First-principles data

single Pd-for-Si substitution 0.6 Å beneath the terminating Ni layer of δ-Ni₂Si(100), axes b < a < c; rev-vdW-DF2; height of the palladium atom over the uppermost atoms of the pristine surface: -0.80 angstrom; off-centre displacement of the palladium atom: 0.21 angstrom; distance from the palladium atom to its nearest nickel neighbor: 2.39 angstrom; Bader charge on Pd: -0.33 e; largest atomic displacement in the host lattice: 0.19 angstrom
Pd substituting for one Cu atom at a depth of 3.5 Å in Al-terminated θ-CuAl₂(001); rev-vdW-DF2; height of the palladium atom over the uppermost atoms of the pristine surface: -3.39 angstrom; off-centre displacement of the palladium atom: 0.07 angstrom; distance from the palladium atom to its nearest copper neighbor: 2.54 angstrom; distance from the palladium atom to its nearest aluminum neighbor: 2.57 angstrom; Bader charge on Pd: -2.74 e; largest atomic displacement in the host lattice: 0.21 angstrom